{"formula": "wurtzite zinc monoxide", "case": "vacancy–sodium complex (V_O–Na_Zn), charge -1, atom: Na with 3 O at 2.16 to 2.18 Å, part of the defect", "xc": "r2SCAN ΔSCF", "remark": "such values missed their lab check, which had only other elements", "core-level Na 1s binding-energy shift (relative to Na on Zn's site at charge -1) [eV]": 0.45, "initial-state part of the Na 1s shift (relative to Na on Zn's site at charge -1) [eV]": 0.68, "final-state (screening) part of the Na 1s shift (relative to Na on Zn's site at charge -1) [eV]": -0.23}
{"formula": "gas-phase dissociative electron attachment e⁻ + HfH(iPr)3 → Hf(iPr)3 + H⁻", "xc": "ωB97M-V//ωB97X-D3(BJ)", "remark": "not checked against measurements", "thermochemical threshold energy at 0 K [eV]": 2.90}
{"formula": "AlF* + * → Al* + F* on Rh(111), with * a surface site", "xc": "harmonic transition-state theory on r2SCAN+rVV10//rev-vdW-DF2", "remark": "the same calculation in rev-vdW-DF2 missed its lab check on barriers; the slab's lower magnetic state isn't used", "log10 of the forward rate constant in s⁻¹ (200 °C)": -11.5, "log10 of the forward rate constant in s⁻¹ (300 °C)": -7.3, "log10 of the forward rate constant in s⁻¹ (400 °C)": -4.3, "log10 of the backward rate constant in s⁻¹ (300 °C, per site at unit coverages)": 11.1, "log10 of the reaction probability per collision from the gas (300 °C)": 0.0}
{"formula": "an O vacancy near the interface of amorphous Al2O3 on amorphous InGaZn4O7", "case": "1.4 Å into the amorphous InGaZn4O7 from interface 2, at a site bonded to 2 In + 2 Zn", "xc": "TASK", "remark": "one site in one model; a metastable level in HSE06; the same calculation in HSE06 missed its lab check", "transition level above valence band of amorphous InGaZn4O7 (+1/0) [eV]": 1.01}
{"formula": "amorphous multicomponent oxide with In, Ga and Zn cations in a mole ratio of 1:2:1", "case": "Zn atom (neighbours O at 1.96, 1.98, 2.01 and 2.07 Å; nearest metal In at 2.89 Å; 4.21 Å from the defect) at an O vacancy (charge +1; the missing O was bonded to 3 Ga; nearest metals Ga at 1.8 Å, Ga at 1.9 Å, Ga at 2.1 Å, Zn at 2.7 Å and Ga at 3.6 Å)", "xc": "HSE06 on r2SCAN geometries", "remark": "a learned potential made the glass; this form is never the stable one in HSE06", "net s spin on the atom (in its PAW sphere) [electrons]": 0.003, "net p spin on the atom (in its PAW sphere) [electrons]": 0.003, "net d spin on the atom (in its PAW sphere) [electrons]": 0.001}
{"formula": "second transition state in the aqueous cleavage of the Sn-O bond of Sn(OH)3-OSn(OH)3 (a cluster model of SnO2) by NH2OH (by its O)", "case": "3 further explicit waters, etchant at 1 mol/L, a path on which the metal first binds the new group; at this point: 2 H transfers", "xc": "B3LYP-D4/C-PCM", "Sn-O distance (bond to the leaving group) [Å]": 2.151, "magnitude of the imaginary frequency [cm-1]": 404}
{"formula": "bare CoSi₂(111) slab whose topmost trilayer is Si–Co–Si", "case": "surface Co atom (bonded to 7 Si, and to C of the adsorbate; 0.5 Å below the adsorbate-free surface's top heavy atom) beside reacted HCOOH (split into OH (on Si) and CHO (on Co and Si)), coverage 0.91 × 10¹⁴ cm⁻²", "xc": "RPBE ΔSCF on r2SCAN+rVV10 geometries", "remark": "its lab check passed, but had no case like this; its calibration, in a metal, may not carry over; other products may be lower", "core-level Co 2p3/2 binding energy (from the Fermi level, calibrated to one measured line) [eV]": 779.00}
{"formula": "gas-phase dissociative ionization e⁻ + MeN=CH2 → CH2NCH2⁺ + H + 2 e⁻", "case": "parent molecule: N-methylmethanimine", "xc": "B2GP-PLYP-D3(BJ)//ωB97X-D3(BJ)", "remark": "this method's mean absolute error is over its lab check's limit", "thermochemical threshold energy at 0 K [eV]": 10.47}
{"formula": "Hf(NEt2)4 adsorbed on hydroxylated monoclinic HfO2(-111), with 2.3 terminal OH and 2.3 bridging OH per nm²", "case": "coverage 0.57 per nm², reacted: HfC16H41N4 (with H from the surface, on O)", "xc": "r2SCAN+rVV10", "remark": "not checked against measurements; other products may be lower", "reactive adsorption energy from the gas (negative if exothermic) [eV]": -2.30}
{"formula": "NiAl", "sg": "Pm-3m", "case": "free-standing 0.72 nm thick (100) film, 5 atomic layers, both faces Al-terminated, with 6.1 H atoms/nm² adsorbed in an ordered layer on the top face, 300 K, current along [011]", "xc": "PBEsol on rescaled r2SCAN geometries", "remark": "not checked against measurements", "ballistic conductance per width (Fermi level shifted by -0.2 eV) [G₀/nm]": 8.06, "ballistic conductance per width (Fermi level shifted by -0.1 eV) [G₀/nm]": 7.70, "ballistic conductance per width (Fermi level shifted by +0.1 eV) [G₀/nm]": 8.80, "ballistic conductance per width (Fermi level shifted by +0.2 eV) [G₀/nm]": 8.70}
{"formula": "iridium monosilicide", "sg": "Pnma", "case": "V_IrV_Si", "xc": "GGA-PBEsol", "remark": "the same calculation in r2SCAN missed its lab check on diffusion in compounds; the perfect crystal would probably distort at 0 K; the crystal distorts easily, so it may depend on the cell; may not be converged with the cell's size", "effective formation energy (stoichiometric crystal at 300 °C) [eV]": 3.49}
{"formula": "zinc-blende Ge₀.₅Si₀.₅", "sg": "F4̄3m", "case": "substitutional silver impurity at the germanium site (Ag_Ge)", "xc": "r2SCAN with HSE06 band edges", "remark": "less sure for a partly filled d or f shell", "transition level above valence band (0/-1) [eV]": 0.59, "transition level below conduction band (0/-1) [eV]": 0.50}
{"formula": "zinc-blende GaAs", "sg": "F-43m", "case": "F on As's site, charge +2, F relaxed off the site", "xc": "HSE", "on-site force constant of F (softest direction) [eV/Å²]": 1.9, "on-site force constant of F (intermediate direction) [eV/Å²]": 3.1, "on-site force constant of F (stiffest direction) [eV/Å²]": 4.3}
{"formula": "YNi₂Al₃", "sg": "P6/mmm", "case": "after r2SCAN structural relaxation", "xc": "LAK", "product ρλ of resistivity and mean free path (constant mean free path, along a) [×10⁻¹⁶ Ω m²]": 19.9, "product ρλ of resistivity and mean free path (constant mean free path, along c) [×10⁻¹⁶ Ω m²]": 14.2, "product ρλ of resistivity and mean free path (constant mean free path, from the conductivity's mean over directions) [×10⁻¹⁶ Ω m²]": 17.5}
{"formula": "copper", "sg": "Fm3̄m", "case": "(111) cleavage with Te replacing Cu atoms at the fracture plane, Te areal density 4.52 nm⁻², i.e. 1 per 4 in-plane primitive cells, uncharged cell, interlayer spacing 2.06 Å at the cut", "xc": "RPBE on rescaled r2SCAN geometries", "remark": "not checked against measurements", "relaxed work of separation (both faces together) [J/m²]": 0.656}
{"formula": "bare TiSi₂(001) in the C54 phase", "case": "reaction Ru(tmm)(CO)3 → Ru(tmm)(CO)2* + CO* (Ru(tmm)(CO)3 = tricarbonyl(trimethylenemethane)ruthenium) at a full inhibitor layer of 3-hexyne (bound by hexyne → C6H9* + H*; 2.6 per nm²), less one molecule per cell,, 1.57 nm² supercell", "xc": "r2SCAN+rVV10", "remark": "not checked against measurements; other bonds change too; the slab has a lower form", "reaction energy (from the separated reactants to the adsorbed products) [eV]": -1.50}